First-principles data

## SnGeSe₃ (R3̄, no. 148)
AM05 results
volume: 24.6 Å³ per atom

## MoNb₂Ta (Immm, no. 71), using the HfNb₂Mo cell parameters
r²SCAN results
average nearest-neighbor distance ⟨dNN⟩: 2.803 Å
average distance from the Ta site to its 14 nearest neighbors: 3.066 Å

## ZnNi₇ (Fm3̄m, no. 225)
HSE06 results
calculated bandgap: 0.00 eV

## ZnAgPO₄ (I4̄, no. 82), under biaxial strain of -1.6% in the (001) plane
r²SCAN+D3(BJ) results
static εr: 6.6

## AuCs₂As (Cmcm, no. 63)
MACE-MPA-0 (machine-learned potential) results
remark: doubtful: it relaxed to a cell whose proportions differ from the given one's by over 8%
GH: 6.07 GPa
isotropic Young's modulus in the Voigt–Reuss–Hill (VRH) scheme: 16.24 GPa
VRH Poisson's ratio: 0.338
isotropic aggregate VP: 2.090 km s⁻¹
S-wave velocity of the polycrystalline material: 1.034 km s⁻¹
elastic-constant Debye temperature TD: 101.6 K

## Sc2Pd3Pt (R-3m)
PBEsol+SOC results
mean density of states in a window of roughly ±0.2 eV centred on EF: 0.734 states/eV per atom

## In₂RbCsI₆ (Cm, no. 8)
GGA-PBEsol results
remark: doubtful
CBM effective mass: 1.17 m_0

## GeSi₂C₃ (Cm, no. 8), under biaxial strain of +2% in the (001) plane
vdW-DF2 results
calculated lowest direct band-gap energy E_dir: 1.991 eV

## Pd₃Ti₂ (C2/m, no. 12)
GGA-PBEsol results
lowest zone-center optical phonon frequency (negative if imaginary): 121.1 1/cm

## Pb₃Ge₂Sn (P3m1, no. 156)
PET-OMat-S (machine-learned potential) results
lowest zone-center optical phonon frequency (negative if imaginary): 13.25 1/cm

## Cu₃Pt (C2/m, no. 12)
HSE06 results
mean density of states in a window of roughly ±0.2 eV centred on EF: 0.248 states/eV per atom
mean Fermi velocity ⟨vF⟩: 9.341 10⁵ m/s

## MoHfN₂ (Pmma, no. 51)
r²SCAN results
electron-phonon coupling constant λ: 0.286
electronic mean free path ℓ at room temperature: 8.510 nm